Within DFT (r2SCAN), SrZr$_{3}$N$_{4}$ (P6$_{3}$/mmc, no. 194) is found to have a mean Bader atomic volume of strontium of 15.9 Å^3, a mean Bader atomic volume of zirconium of 11.4 Å^3 and a mean Bader atomic volume of nitrogen of 13.8 Å^3. Ta$_{4}$MoS$_{10}$ (Cm, no. 8) was studied in r2SCAN+rVV10, where its mean Bader atomic volume of tantalum equals 12.4 Å^3, its mean Bader atomic volume of molybdenum equals 13.1 Å^3 and its mean Bader atomic volume of sulfur equals 22.6 Å^3. InAs$_{2}$Se$_{6}$ (C2/c, no. 15) was studied in r2SCAN+rVV10, where its mean Bader atomic volume of indium equals 20.1 Å^3, its mean Bader atomic volume of arsenic equals 21.3 Å^3 and its mean Bader atomic volume of selenium equals 33.1 Å^3. ZrV$_{2}$P (Cmcm, no. 63) was studied in DFT (r2SCAN), where its mean Bader atomic volume of zirconium equals 15.3 Å^3, its mean Bader atomic volume of vanadium equals 13.5 Å^3 and its mean Bader atomic volume of phosphorus equals 18.4 Å^3.